First-principles data

| Compound | Case | Functional | La-centred 6s character of the orbital holding the additional electron in the structurally relaxed anion [%] | La-centred 5d character of the orbital holding the additional electron in the structurally relaxed anion [%] | Fraction of the relaxed anion's excess-electron orbital outside the occupied free-atom shells [%] | r.m.s. radius of the attached electron's orbital in the geometry-optimised anion [Å] |
|---|---|---|---|---|---|---|
| gaseous La(OH)(OEt)2 | name: diethoxo(hydroxo)lanthanum | ωB97M-V//ωB97X-D3(BJ) | 46 | 16 | 36 | 3.4 |